DFT results

With r²SCAN, we obtain for AuCu3Sn6 [No. 166] (on the lattice of Pd3AuSn6) a mean distance to the nearest neighbour of 2.755 Å and a mean distance from the Cu site to its 8 nearest neighbours of 2.790 Å.

With HSE, we obtain for Ga2S2Te [No. 109] (+1% uniaxial strain along [100]) (remark: doubtful: the cell may not be fully relaxed) a mean distance to the nearest neighbour of 2.351 Å, a shortest distance from Ga to its first shell of neighbours of 2.298 Å, a longest distance from Ga to its first shell of neighbours of 2.566 Å and a mean transverse strain of -0.068 %.